## tetragonal NaFeAs (P4/nmm)
r²SCAN results
density: 4.51 g/cm³
cohesive energy: 3.28 eV/atom